the reaction CH3NCH2* → CH3NCH* + H* on Al/Ni-terminated NiAl(110) was studied in optB88-vdW//rev-vdW-DF2 (remark: not checked against measurements), where its ΔE_rxn (species adsorbed separately) equals -0.01 eV.

The reaction HBpin → B(pin)* + H* (HBpin = pinacolborane) on bare Ru(0001) surface (1.01 nm² periodic slab model) was studied in RPBE//r2SCAN+rVV10 (remark: not checked against measurements), where its reaction energy with the products still adsorbed, referenced to the separated reactants equals -0.12 eV.

Within optB88-vdW//rev-vdW-DF2, cyclo[C(CH2CH3)(SiH3)CHCHCHCH]* -> cyclo[C(CH2CH3)(SiH2)CHCHCHCH]* + H* on Si-terminated NiSi2(111) (remark: not checked against measurements) is found to have a ΔE_rxn (species adsorbed separately) of -0.69 eV.

The reaction O-H* + HfI4 → O-HfI3* + HI at a full inhibitor layer of trimethoxy(propyl)silane (bound by Si(nPr)(OMe)3 + H* → SiC5H13O2* + CH4O; 2.5 per nm²), less one molecule per cell, on amorphous HfO2 with 6.7 OH/nm² (1.19 nm² periodic slab model) was studied in ωB97M-V//r2SCAN+rVV10 (remark: not checked against measurements; one patch of a glass that a learned potential made), where its ΔE_rxn (separated reactants → separated products) equals -1.23 eV.